[r2SCAN+rVV10] (101)-oriented α-cristobalite SiO2 with 4.9 single surface silanol groups per square nanometer, etch step (*O)3Si(CH3) + HCl(g) → (*O)3SiCl + CH4(g) (HCl replacing CH3), 1.63 nm² slab model: vacuum-aligned HOMO level of the starting slab = -7.98 eV, vacuum-aligned LUMO level of the starting slab = -1.35 eV, change in surface-normal dipole per cell at the TS vs. the pre-reaction surface (outward positive) = -0.35 e Å
[r2SCAN+rVV10] otherwise H-passivated Si(001)-(2 × 1) surface, reaction SnCl2(g) → SnCl2* (addition to dangling bonds; the Sn atom bridges the two sites) at the two atoms of one dimer (bare Ge and bare Ge), lateral cell size 2.36 nm² (remark: its k-points omit Γ, so the gap may be too wide): vacuum-referenced highest occupied level of the unreacted slab = -5.28 eV, E_LUMO − E_vac of the slab before reaction = -4.05 eV
[r2SCAN+rVV10] bare CaO(100) surface, A = 1.37 nm² per surface cell: highest occupied energy level of the slab with respect to vacuum = -4.25 eV, LUMO level of the slab relative to vacuum = -0.92 eV
[r2SCAN+rVV10] Cl-Si(100) surface (2×1, 1 Cl on each dimer atom), etch step (*Si)2(*SiCl)SnCl + Cl2(g) → (*Si)(*SiCl)SnCl2 + *SiCl (Cl2 breaking the Sn-Si back bond; Sn in place of the reacting Si atom), 1.18 nm² slab model (remark: its k-points omit Γ, so the gap may be too wide): vacuum-aligned HOMO level of the starting slab = -6.24 eV, vacuum-aligned LUMO level of the starting slab = -4.77 eV
[r2SCAN+rVV10] HF-exposed fluorinated α-Al2O3(0001) (starting surface 15.3 bridging F/nm², HF uptake 1.5 per nm²), A = 1.37 nm² per surface cell (remark: a rebuilt layer, which a real surface needn't reach): highest occupied energy level of the slab with respect to vacuum = -7.93 eV, LUMO level of the slab relative to vacuum = -1.20 eV
[r2SCAN+rVV10] amorphous Si3N4 with 4.3 NH2 and 4.3 NH per nm², etch step (*N)3Si(NH2) + HF(g) + NH3(g) → (*N)3SiF + NH3(g) + NH3(g) (HF replacing NH2, with NH3 as the proton's relay), at the Si that starts bonded to N at 1.72, N at 1.75, N at 1.77 and N at 1.77 Å, whose 1.72 Å bond breaks, 1.16 nm² cell (remark: one patch of a glass that a learned potential made; one site of one small amorphous model; the surface is metastable, as it has a lower form): vacuum-aligned HOMO level of the starting slab = -4.52 eV, vacuum-aligned LUMO level of the starting slab = -0.78 eV
[r2SCAN+rVV10] a-HfO2 with a surface OH coverage of 6.7 per nm², full inhibitor layer of CF3COOH (bound by CF3COOH + OH* → C2O2F3* + H2O), in-plane cell area 1.19 nm², areal density of 4.2 molecules/nm² (remark: one patch of a glass that a learned potential made): vacuum-aligned highest occupied level of the slab = -6.88 eV, slab CBM vs. vacuum = -3.41 eV
[r2SCAN+rVV10] (OH + H)/GaN(10-10) (1 OH per top Ga site, 1 H per top N site), etch step *Ga + *NH + HCl(g) + H2O(g) → *Ga-Cl + *NH-H + H2O(g) (HCl splitting its H-Cl bond over Ga and NH, with H2O as the proton's relay), 0.99 nm² slab model: vacuum-aligned HOMO level of the starting slab = -6.52 eV, vacuum-aligned LUMO level of the starting slab = -3.64 eV, change in surface-normal dipole per cell at the TS vs. the pre-reaction surface (outward positive) = -0.21 e Å